Zr7C3S6 in P-31m / r²SCAN / magnetic moment: 0.00 μB/atom
Mg11As4Se5 in I-4m2, #119 / HSE06 / computed energy gap: 2.23 eV
LaPdSe in P4/nmm, #129 / HSE06 / computed energy gap: 0.00 eV
NiCuSb2 in P-3m1, #164 / r²SCAN / bulk modulus K: 102 GPa
CsAlTh2Ti2O10 in P2_1/c, #14 / r²SCAN / G-modulus: 55 GPa / Young's modulus (Y): 138 GPa
KGd(CO3)2 in C2/c, #15 / r²SCAN / mass density: 3.93 g/cc / E_hull (compound itself excluded from the hull): -37 meV/atom / cohesive energy: 6.01 eV per atom
LaCu2AlSe4 in P3_121, #152 / r²SCAN / magnetic moment: 0.00 μB/atom
NaCaAsO4 in Cmcm, #63 / r2SCAN+rVV10 (remark: or more) / effective hole mass mh* along the direction of largest mass: 50 m₀